Simulation summary

(111) cubic Cs2TeCl6 surface (Fm-3m, cubic), 5.8 Å thick; LDA; IP: 6.22 eV
(010) monoclinic CoAl surface (C2/m, monoclinic), 7.7 Å thick; PBE; specific surface energy: 2.03 J/m2